Computed values

At the r²SCAN level, Ca₂MgB₂O₆ in #166 shows a mean Bader basin volume (Ca) of 12.1 Å³, a mean Bader basin volume (Mg) of 4.4 Å³, a mean Bader basin volume (B) of 1.5 Å³ and a mean Bader basin volume (O) of 14.1 Å³.

According to r²SCAN, CuZrGeAs in #129 has a mean Bader basin volume (Zr) of 14.1 Å³, a mean Bader basin volume (Cu) of 13.0 Å³, a mean Bader basin volume (Ge) of 19.5 Å³ and a mean Bader basin volume (As) of 20.0 Å³.

At the r²SCAN level, CaMg4Pd in Pmma shows a mean Bader basin volume (Ca) of 17.4 Å³, a mean Bader basin volume (Mg) of 17.1 Å³ and a mean Bader basin volume (Pd) of 55.1 Å³.

At the r²SCAN level, WAlSi in P3212 shows a mean Bader basin volume (W) of 20.6 Å³, a mean Bader basin volume (Al) of 5.6 Å³ and a mean Bader basin volume (Si) of 16.3 Å³.